Task: estimate the r²SCAN result for TaAl intermetallic in P2_1/m.
Answer: ⟨d⟩ from the Ta site to its 12 NNs 2.896 Å